First-principles data

[r2SCAN+rVV10] free-standing (100) slab of tetragonal (P42/nmc) ZrO2 with 8 cation layers, hkl for a 3.6 × 3.6 × 5.2 Å cell, ε_biax = -3%, bare (remark: not checked against measurements; the film left that phase as it relaxed, and what it became depends on the search): cation-plane spacing d(1–2), numbered from the outermost plane, mean of top and bottom = 1.667 angstrom, cation-plane spacing d(2–3), numbered from the outermost plane, mean of top and bottom = 2.021 angstrom, cation-plane spacing d(3–4), numbered from the outermost plane, mean of top and bottom = 2.013 angstrom, cation-plane spacing d(4–5), numbered from the outermost plane, mean of top and bottom = 1.953 angstrom
[r2SCAN+rVV10] vacuum-separated Hf0.5Zr0.5O2 (001) slab containing 2 cation planes and constructed from the non-centrosymmetric orthorhombic structure (space group Pca2_1), c as the polar axis, Hf layers alternating with Zr layers, each surface carrying 2 adsorbed H2O per 26 Å² (remark: not checked against measurements; it may have no barrier to the lower form; only metastable): vertical distance from cation layer 1 to cation layer 2, counted from the surface with positive bound charge = 2.603 angstrom